DFT results

MnPtCu$_2$ [P4/mmm] (pressurized to 5 GPa) was studied in r²SCAN, where its density of states within about 0.2 eV of the Fermi level equals 0.207 states/eV per atom, its mean Fermi velocity equals 7.529 10⁵ m/s, its spin polarisation near the Fermi level equals -11.47 %, its largest spin moment on one atom equals 4.132 μB and its orbital moment of the most magnetic element equals 0.013 μB.

Within HSE, LaLiCu2Ni2 [P-3m1] is found to have a density of states within about 0.2 eV of the Fermi level of 0.385 states/eV per atom.

W2SnSe4Te2 [P3m1] was studied in r²SCAN+rVV10, where its density of states within about 0.2 eV of the Fermi level equals 0.233 states/eV per atom.

Within HSE, Ru8Ga [I4/mmm] (on the lattice of Cu8Ga) is found to have a density of states within about 0.2 eV of the Fermi level of 0.498 states/eV per atom.

YPd2Ge2 [P4/nmm] was studied in GGA-PBEsol, where its density of states within about 0.2 eV of the Fermi level equals 0.506 states/eV per atom, its shear modulus (Hill average) equals 29.58 GPa, its Young's modulus (Hill average) equals 82.42 GPa, its elastic constant C11 equals 160.9 GPa, its elastic constant C12 equals 94.41 GPa and its elastic constant C13 equals 124.4 GPa.

Within r²SCAN, Pd$_3$In$_2$ [Fddd] (keeping the Au$_3$In$_2$ lattice) is found to have a density of states within about 0.2 eV of the Fermi level of 0.425 states/eV per atom.

AuZn2Pb [P4/mmm] was studied in TASK, where its density of states within about 0.2 eV of the Fermi level equals 0.315 states/eV per atom and its mean Fermi velocity equals 11.66 10⁵ m/s.

Within vdW-DF-C09, Ta5Mn4Ni [P4/mmm] (+1% biaxial strain in the (001) plane) is found to have a density of states within about 0.2 eV of the Fermi level of 0.623 states/eV per atom.

HfTi$_5$Si$_4$ [P4/m] was studied in HSE, where its density of states within about 0.2 eV of the Fermi level equals 0.512 states/eV per atom.

IrCo$_8$ [I4/mmm] (pressurized to 8 GPa) was studied in GGA-PBEsol, where its density of states within about 0.2 eV of the Fermi level equals 1.324 states/eV per atom, its spin polarisation near the Fermi level equals -38.38 % and its largest spin moment on one atom equals 1.558 μB.

HfZrSnSe$_6$ [P3m1] was studied in r²SCAN, where its density of states within about 0.2 eV of the Fermi level equals 0.344 states/eV per atom.

Within rev-vdW-DF2, Hf$_4$MnRh$_3$ [P4/mmm] (+2.4% [110] uniaxial strain) is found to have a density of states within about 0.2 eV of the Fermi level of 0.608 states/eV per atom.

Within optB86b-vdW, AuAg$_4$Zn$_4$ [I4/mmm] is found to have a density of states within about 0.2 eV of the Fermi level of 0.288 states/eV per atom.

Within r²SCAN+SOC, Mo$_2$FeB$_2$ [P4/mbm] (ε$_{biax}$ = +2.4% in the (110) plane) is found to have a density of states within about 0.2 eV of the Fermi level of 0.493 states/eV per atom, a largest spin moment on one atom of 2.334 μB and a largest orbital moment on one atom, in size of 0.059 μB.

Gd$_2$C [R$\bar{3}$m] (-3% [0001] uniaxial strain) was studied in PBEsol+SOC, where its density of states within about 0.2 eV of the Fermi level equals 0.631 states/eV per atom, its largest spin moment on one atom equals 6.951 μB and its largest orbital moment on one atom, in size equals 0.006 μB.

Within GGA-PBEsol, TlFeH$_6$ [R$\bar{3}$] (remark: not the ground state) is found to have a density of states within about 0.2 eV of the Fermi level of 0.474 states/eV per atom, a spin polarisation near the Fermi level of -76.75 % and a largest spin moment on one atom of 1.595 μB.

Within HISS, Zr2InB [R-3m] is found to have a density of states within about 0.2 eV of the Fermi level of 0.389 states/eV per atom and a mean Fermi velocity of 6.327 10⁵ m/s.

Within LAK, BaBiS$_3$ [Pm$\bar{3}$m] is found to have a density of states within about 0.2 eV of the Fermi level of 0.527 states/eV per atom.

Within GGA-PBEsol, AlB2-type HfB2 [P6/mmm] (+3% uniaxial strain along [0001], other dimensions held) is found to have a density of states within about 0.2 eV of the Fermi level of 0.102 states/eV per atom, an energy relative to the unstrained cell of 12.35 meV/atom and a uniaxial stress, positive in tension of 13.39 GPa.

Within DFT-LDA, PtVGeSi [P4mm] (keeping the PtNiGeSi lattice) is found to have a density of states within about 0.2 eV of the Fermi level of 0.700 states/eV per atom and a mean Fermi velocity of 2.831 10⁵ m/s.

Within GGA-PBEsol, TaNb$_7$ [I4/mmm] is found to have a density of states within about 0.2 eV of the Fermi level of 1.482 states/eV per atom, a shear modulus (Hill average) of 35.08 GPa, a Young's modulus (Hill average) of 99.03 GPa, an elastic constant C11 of 230.4 GPa, an elastic constant C12 of 186.2 GPa and an elastic constant C13 of 143.0 GPa.

Within r²SCAN, IrCo4Ni2 [R3m] is found to have a density of states within about 0.2 eV of the Fermi level of 0.903 states/eV per atom, a spin polarisation near the Fermi level of -56.80 % and a largest spin moment on one atom of 1.916 μB.

MgYNi4 [F-43m] (+2% uniaxial strain along [110]) was studied in MS2, where its density of states within about 0.2 eV of the Fermi level equals 0.629 states/eV per atom.

Sr2Pt [R-3m] was studied in HSE, where its density of states within about 0.2 eV of the Fermi level equals 0.298 states/eV per atom and its mean Fermi velocity equals 4.590 10⁵ m/s.

TiW$_2$Al$_5$ [P4/mmm] (+1% [110] uniaxial strain) was studied in optB88-vdW, where its density of states within about 0.2 eV of the Fermi level equals 0.649 states/eV per atom.

Within HISS, FePdNi [C2/m] is found to have a density of states within about 0.2 eV of the Fermi level of 0.324 states/eV per atom, a spin polarisation near the Fermi level of -26.43 % and a largest spin moment on one atom of 3.531 μB.

LuAg$_2$ [P6/mmm] was studied in r²SCAN, where its density of states within about 0.2 eV of the Fermi level equals 0.593 states/eV per atom and its mean Fermi velocity equals 6.124 10⁵ m/s.

Within r²SCAN, In4PSb3 [I222] is found to have a density of states within about 0.2 eV of the Fermi level of 0.381 states/eV per atom.

Within r²SCAN, CaIn$_3$ [Pm$\bar{3}$m] (remark: doubtful) is found to have a density of states within about 0.2 eV of the Fermi level of 0.446 states/eV per atom and a mean Fermi velocity of 8.735 10⁵ m/s.

W$_2$ReSSe$_5$ [Cm] (ε$_{biax}$ = +3% in the (001) plane) was studied in mBEEF, where its density of states within about 0.2 eV of the Fermi level equals 0.547 states/eV per atom.

HfPdNiAl [P$\bar{3}$m1] was studied in GGA-PBEsol, where its density of states within about 0.2 eV of the Fermi level equals 0.557 states/eV per atom.

RhSbS [Pmn2$_1$] was studied in GGA-PBEsol, where its density of states within about 0.2 eV of the Fermi level equals 0.050 states/eV per atom.